Simulation summary

monoclinic HfO2 (P21/c), In on Hf's site next to interstitial Cu, charge +1, spin 1/2, about C1 symmetry, nucleus: O with 1 Cu at 1.91 Å and 3 Hf at 2.13 to 2.20 Å, 1.91 Å from the atom with the most spin by HSE06 → isotropic ¹⁷O hyperfine coupling a -32.2 MHz, axial ¹⁷O hyperfine coupling b (A∥ = a + 2b) -15.9 MHz, quadrupole coupling eQVzz/h of ¹⁷O -3.03 MHz, field-gradient asymmetry η 0.53, net spin on the atom (in its Voronoi cell) 0.086 electrons, net s spin on the atom (in its PAW sphere) 0.004 electrons